First-principles data

At the r²SCAN level, a W atom (bonded to 1 O at 2.27 Å and 10 W at 2.59 to 3.29 Å; in the electrode's outer plane) in a stack of monoclinic HfO2(010) between W(110) electrodes (remark: one small model of the interface) shows a W Bader charge (ground state) of 0.02 e.
At the scalar-relativistic ωB97M-V level, an isolated neutral C–V atom pair (energies in the center-of-mass system, collision at zero impact parameter, lowest state found) (remark: not checked against measurements) shows a closest-approach distance at 1000 eV of 0.3285 Å and a closest-approach distance at 3000 eV of 0.201 Å.
At the HSE06 on r2SCAN geometries level, an In atom (bonded to 4 O at 2.02 to 2.17 Å) in low-density amorphous structure of InGaZnO4 at 5.24 grams per cubic centimetre (melt-quench model no. 4, without defects) (remark: such values missed their lab check, which had only other elements; a learned potential made the glass) shows a ¹¹⁵In quadrupolar coupling constant C_Q of 344 MHz.
At the r2SCAN ΔSCF on HSE06 geometries level, a Si atom (bonded to 3 O at 1.62 to 1.64 Å and 1 Si at 2.27 Å; 3.6 Å from the defect's centre; 1.4 Å into the amorphous SiO2 from the interface) at an O vacancy with added F (charge -1; 1.6 Å into the amorphous HfO2 from the interface) in a stack of amorphous HfO2 on amorphous SiO2 (remark: atoms' shifts narrowly missed their lab check; one small model of the interface; includes a wider rearrangement of the stack; atoms move off their sites; the frozen core made Si's shifts 12% too large in test molecules) shows a Si 2p core-level shift relative to the same atom in the defect-free structure of -1.26 eV.
At the r2SCAN+rVV10 level, bis(cyclopentadienyl)ruthenium adsorbed on a full inhibitor layer of trimethoxy(propyl)silane (bound by Si(nPr)(OMe)3 → SiC6H15O3* + ½ H2; 1.9 per nm²), less one molecule per cell, on bare Ru(0001) (1.57 nm² cell) (remark: not checked against measurements; it binds more strongly between the inhibitors) shows an energy change on adsorption of the intact molecule (negative if bound) of -1.04 eV.
At the HSE06 on r2SCAN+rVV10 geometries level, ZrO2 in the tetragonal P42/nmc phase with 6.25% yttrium and 6.25% niobium substitution on the cation sublattice (fully relaxed Zr28Y2Nb2O64 supercell, one special quasi-random structure) (remark: the same calculation in r2SCAN+rVV10 missed its lab check) shows a total energy difference with respect to the polar Pca2_1 polymorph of 14.4 meV per formula unit.
According to ωB97M-V/SMD//B3LYP-D4 with no outer waters, the formation of [SiF4(OH)2]²⁻ from [SiF3(OH)3]²⁻ and HF in aqueous solution with release of H2O (remark: not checked against measurements, and ωB97M-V/SMD's mean absolute error on binding constants is 8.1 log units) has a log K value for the reaction at 25 °C of 12.1 and a standard reaction free energy ΔG° at 25 °C of -69.1 kJ mol⁻¹.
According to r²SCAN, an O atom (neighbours Zn at 1.93 Å (which has 3 O), In at 2.07 Å (4 O), In at 2.10 Å (6 O); 2.83 Å from the defect) at an O vacancy holding one H (charge -1; as H on metal; the missing O was bonded to 3 In and 1 Zn; nearest metals In at 1.9 Å, Zn at 2.3 Å, In at 2.3 Å, In at 2.5 Å and In at 3.7 Å) in a-In–Ga–Zn–O with cation ratio In:Ga:Zn = 5:1:3 (remark: not checked against measurements; a learned potential made the glass; it may ionize in a larger cell; metals trap two of the electrons, and in HSE06 such forms are almost never as stable as charge +1; without the cell's charged background, about 0.2 eV higher per unit of positive charge; with the core hole its sign may differ) has an initial-state O 1s core-level binding energy shift relative to the O average in the defect-free film of -0.61 eV and an initial-state O 1s core-level binding energy shift relative to the same atom in the defect-free structure of -0.50 eV.
According to r2SCAN+rVV10, the reaction N-H* + MoCl5 → N-MoCl4* + HCl at a full inhibitor layer of butylamine (bound by BuNH2 → C4H11N*; 1.7 per nm²) on amorphous Si3N4 surface with 4.3 NH2 nm⁻² and 4.3 NH nm⁻² (1.16 nm² supercell) (remark: an unconfirmed saddle; one patch of a glass that a learned potential made; the slab has a lower form) has a partial charge of the reacting H atom at the transition state from Bader analysis of 0.45 e, a partial charge of the reacting Mo atom at the transition state from Bader analysis of 2.09 e and a partial charge of the reacting Cl atom at the transition state from Bader analysis of -0.74 e.
According to r2SCAN ΔSCF, a substitutional carbon impurity paired with a substitutional silicon impurity in diamond-cubic germanium (at the measured lattice, charge 0, atom: Ge with 1 C at 2.12 Å and 3 Ge at 2.50 to 2.51 Å, 2.1 Å from the defect) (remark: such values missed their lab check; one k-point can split like atoms by about 0.3 eV) has a binding-energy shift of the Ge 2p photoemission peak from its position in the defect-free material of 0.37 eV, a Ge 2p BE shift due to initial-state effects, relative to the perfect lattice of 0.30 eV and a final-state contribution to the Ge 2p core-level shift relative to the perfect crystal of 0.07 eV.
At the PBEsol level, sodium substituting for indium in cubic indium(III) oxide (In site with C2 symmetry, neutral charge state) shows an on-site IFC of Na (softest axis) of 5.0 eV/Å², an intermediate principal on-site spring constant k_mid of sodium of 6.6 eV/Å² and a largest eigenvalue of the on-site force-constant matrix of Na of 7.4 eV/Å².
At the transition-state theory on optB88-vdW//r2SCAN+rVV10 level, the reaction PCl3 → PCl2* + Cl* on a-HfO2 slab with 6.7 surface OH per nm² (A = 1.19 nm², P = 10 Pa) (remark: r2SCAN+rVV10 missed its lab check on sticking probabilities; an unconfirmed saddle; one patch of a glass that a learned potential made; other bonds change too; with estimated vibrations) shows an Arrhenius Ea of the reaction from the adsorbed state at 250 °C of 0.35 eV, a log10 of the first-order rate constant for reaction of the adsorbed species, in s⁻¹, at 250 °C of 7.5, a log10 of the back-reaction rate constant in s⁻¹ at 250 °C of -1.6 and a lg(rf / s⁻¹) per site, reverse reaction excluded, T = 250 °C of 2.9.